Calculated properties

Task: estimate the rev-vdW-DF2 result for Pt(CH3C(O)CHC(CH2)O) adsorbed on Si-terminated PtSi(011) (axes b < a < c).
Answer: minimum bond length from adsorbed-species platinum to surface silicon 2.26 Å, shortest bond between an Pt atom of the adsorbate and an Pt atom of the surface 2.79 Å, minimum bond length from adsorbed-species carbon to surface silicon 1.95 Å, minimum bond length from adsorbed-species oxygen to surface silicon 1.68 Å, longest intra-adsorbate C-C bond length 1.49 Å and Pt–O bond length in the adsorbate 2.26 Å